Simulation summary

ωB97M-V//ωB97X-D3(BJ) predicts that the gas-phase ion-pair formation e⁻ + Y(MeCp) → Y⁺ + MeCp⁻ + e⁻ (remark: not checked against measurements; a ground state's spin is unsure; spin-contaminated) has a thermochemical threshold Eth(0 K) of 8.54 eV. B2GP-PLYP-D3(BJ)//ωB97X-D3(BJ) gives the gas-phase ion-pair formation e⁻ + Mo(C6H6)(CO) → Mo(C6H6)⁻ + CO⁺ + e⁻ (remark: not checked against measurements) a thermochemical threshold Eth(0 K) of 15.61 eV.